Simulation summary

compound; symmetry; functional; result
Cu5In; P4/mmm; r²SCAN; "ε″ (interband, 0.5 eV) 82; ε″ (interband, 0.75 eV) 21; ε″ (interband, 1 eV) 14; ε″ (interband, 1.25 eV) 8.4; ε″ (interband, 1.5 eV) 5.7; ε″ (interband, 2 eV) 7.4"
Ta3Nb3B4; Amm2; r²SCAN; "ε″ (interband, 0.5 eV) 37; ε″ (interband, 0.75 eV) 34; ε″ (interband, 1 eV) 35; ε″ (interband, 1.25 eV) 35; ε″ (interband, 1.5 eV) 29; ε″ (interband, 2 eV) 23"
NdIrIn2; Cmcm, No. 63; r²SCAN; "ε″ (interband, 0.5 eV) 44; ε″ (interband, 0.75 eV) 29; ε″ (interband, 1 eV) 25; ε″ (interband, 1.25 eV) 19; ε″ (interband, 1.5 eV) 19; ε″ (interband, 2 eV) 20"
TaNb6Pd; I4/mmm, No. 139; r²SCAN; "ε″ (interband, 0.5 eV) 138; ε″ (interband, 0.75 eV) 113; ε″ (interband, 1 eV) 77; ε″ (interband, 1.25 eV) 57; ε″ (interband, 1.5 eV) 42; ε″ (interband, 2 eV) 28"
MnRhSi; P-62m; r²SCAN; "ε″ (interband, 0.5 eV) 32; ε″ (interband, 0.75 eV) 21; ε″ (interband, 1 eV) 27; ε″ (interband, 1.25 eV) 25; ε″ (interband, 1.5 eV) 24; ε″ (interband, 2 eV) 16"
Rh6In2C; P4/mmm; r²SCAN; "ε″ (interband, 0.5 eV) 70; ε″ (interband, 0.75 eV) 44; ε″ (interband, 1 eV) 38; ε″ (interband, 1.25 eV) 31; ε″ (interband, 1.5 eV) 39; ε″ (interband, 2 eV) 26"
Sc2CO; R-3m, No. 166; r²SCAN; "ε″ (interband, 0.5 eV) 1.9; ε″ (interband, 0.75 eV) 7.0; ε″ (interband, 1 eV) 6.6; ε″ (interband, 1.25 eV) 7.8; ε″ (interband, 1.5 eV) 7.7; ε″ (interband, 2 eV) 7.5"
CaPdAu11; C2/m; r²SCAN; "ε″ (interband, 3 eV) 9.9; ε″ (interband, 5 eV) 5.3"
ZrNb4S8; P63/mmc, No. 194; r²SCAN; "ε″ (interband, 3 eV) 10; ε″ (interband, 5 eV) 9.9"
Zr12AlSn3; P4/mmm, No. 123; r²SCAN; "ε″ (interband, 0.5 eV) 84; ε″ (interband, 0.75 eV) 60; ε″ (interband, 1 eV) 44; ε″ (interband, 1.25 eV) 36; ε″ (interband, 1.5 eV) 30; ε″ (interband, 2 eV) 16"
SrCu2Zn; Pmmn, No. 59; r²SCAN; "ε″ (interband, 0.5 eV) 44; ε″ (interband, 0.75 eV) 18; ε″ (interband, 1 eV) 11; ε″ (interband, 1.25 eV) 12; ε″ (interband, 1.5 eV) 15; ε″ (interband, 2 eV) 8.5"
MgTiCuIn; P4mm, No. 99; r²SCAN; "ε″ (interband, 0.5 eV) 43; ε″ (interband, 0.75 eV) 38; ε″ (interband, 1 eV) 33; ε″ (interband, 1.25 eV) 24; ε″ (interband, 1.5 eV) 20; ε″ (interband, 2 eV) 26"
A7 P; -; r2SCAN+rVV10; "ε″ (interband, 3 eV) 33; ε″ (interband, 5 eV) 12"
WNi6Rh; I4/mmm, No. 139; r²SCAN; "ε″ (interband, 0.5 eV) 96; ε″ (interband, 0.75 eV) 70; ε″ (interband, 1 eV) 64; ε″ (interband, 1.25 eV) 54; ε″ (interband, 1.5 eV) 49; ε″ (interband, 2 eV) 34"
HfRh; Pm-3m; r²SCAN; "ε″ (interband, 0.5 eV) 27; ε″ (interband, 0.75 eV) 19; ε″ (interband, 1 eV) 8.6; ε″ (interband, 1.25 eV) 10; ε″ (interband, 1.5 eV) 10; ε″ (interband, 2 eV) 4.8"
Zr4AlC2Bi; P-6m2, No. 187; r²SCAN; "ε″ (interband, 0.5 eV) 64; ε″ (interband, 0.75 eV) 44; ε″ (interband, 1 eV) 30; ε″ (interband, 1.25 eV) 25; ε″ (interband, 1.5 eV) 20; ε″ (interband, 2 eV) 16"
NbRu6Al5; Immm, No. 71; r²SCAN; "ε″ (interband, 0.5 eV) 70; ε″ (interband, 0.75 eV) 43; ε″ (interband, 1 eV) 30; ε″ (interband, 1.25 eV) 18; ε″ (interband, 1.5 eV) 12; ε″ (interband, 2 eV) 9.5"
Ni2PdGa2; P4/mbm, No. 127; r²SCAN; "ε″ (interband, 3 eV) 10; ε″ (interband, 5 eV) 9.1"
HfNi2Sn2; P4/nmm, No. 129; r²SCAN; "ε″ (interband, 3 eV) 14; ε″ (interband, 5 eV) 9.9"
Zr2NbC2; C2/m, No. 12; r²SCAN; "ε″ (interband, 3 eV) 13; ε″ (interband, 5 eV) 10"
ScMgCuGa; F-43m; r²SCAN; "ε″ (interband, 3 eV) 19; ε″ (interband, 5 eV) 9.0"
BaZnAs; C2/m, No. 12; r2SCAN+rVV10; "ε″ (interband, 3 eV) 13; ε″ (interband, 5 eV) 7.7"
Pt6CuSn; Fm-3m; r²SCAN; "ε″ (interband, 3 eV) 13; ε″ (interband, 5 eV) 6.6"
VMn2Ru3; P4/mmm, No. 123; r²SCAN; "ε″ (interband, 3 eV) 26; ε″ (interband, 5 eV) 11"